Formula & Symmetry & Case & experiment & Theory & Remark & Result \\
\hline
orthorhombic SrTiO$_3$ (strontium titanium oxide) & Imma & - & SrTiO3 (Pm-3m): band gap 3.2 eV (298 K) & WC & - & calculated band gap 1.82 eV \\
monoclinic Ba$_2$ClN$_2$ & C2/c & - & - & GGA-PBEsol & - & density of states within about 0.2 eV of the Fermi level 0.444 states/eV per atom \\
orthorhombic V-W-Os compound V$_4$WOs & Cmmm & - & - & HSE & without LO-TO splitting & highest zone-center phonon 365 cm⁻¹ \\
Gd3KNa2S6 & C2/m & - & - & HSE & - & hole mass (harmonic mean over directions) 0.518 m_e; shear modulus (Hill average) 28.41 GPa; Young's modulus (Hill average) 70.37 GPa; largest spin moment on one atom 7.015 μB; Poisson's ratio (Hill average) 0.238; longitudinal speed of sound in a polycrystal 4.432 km/s \\
trigonal ordered Sc$_{0.5}$Ga$_{0.5}$N & P3m1 & ε_[1$\bar{1}$00] = -1.5%, uniaxial & - & HSE & - & calculated band gap 3.45 eV \\
rhombohedral ordered HgS₀.₂Se₀.₂Te₀.₆ & R3m & uniaxial strain ∥ [0001]: -2% & - & SOGGA & - & volume 30.9 Å³ per atom \\
triclinic F$_6$HHfTl & P1 & - & - & HSE12 & - & calculated smallest direct gap 7.392 eV \\
tetragonal Zr-Sc-Ag compound Zr$_3$ScAg$_4$ & I4mm & - & - & GGA-PBEsol & - & volume 19.3 Å³ per atom \\
CdSe & R3m & -1% uniaxial strain along [1-100] & - & Stillinger-Weber (force field) & without LO-TO splitting & highest zone-center phonon 261 cm⁻¹ \\
BaCu2S2 & I41/amd & - & BaCu2S2 (phase not stated): band gap 2.3 eV & LC-ωPBE & - & calculated band gap 7.35 eV \\
orthorhombic La-Y-Ni-Cu compound LaYNiCu & Amm2 & - & - & r²SCAN & doubtful & mean Fermi velocity 3.203 10⁵ m/s \\
SrPb4Se2S3 & Immm & - & - & PET-OMAD-S (machine-learned potential) & - & volume 27.1 Å³ per atom \\
monoclinic In$_4$N$_3$P & Cm & - & - & PET-OMAD-S (machine-learned potential) & - & elastic Debye temperature 326.2 K \\
SnS2 & I-42d & - & SnS2 (hexagonal, P-3m1): density 4.5 g/cm³ & r²SCAN & - & lattice constant a 5.897 Å; lattice constant c 9.933 Å; density 3.515 g/cm³; mean distance to the nearest neighbour 2.409 Å; mean distance from Sn to its 4 nearest neighbours 2.409 Å \\
orthorhombic Sr-Sn compound SrSn$_2$ & Pnma & - & - & r²SCAN & - & formation energy -0.55 eV per atom \\
tetragonal Cr$_3$WSb$_8$ (chromium tungsten antimonide) & P422 & -2.4% biaxial strain parallel to (110) & - & GGA-PBEsol & - & density of states within about 0.4 eV of the Fermi level 0.680 states/eV per atom; spin polarisation near the Fermi level 18.14 %; largest spin moment on one atom 2.595 μB; energy relative to the unstrained cell 15.37 meV/atom; mean in-plane stress, positive in tension -5.298 GPa \\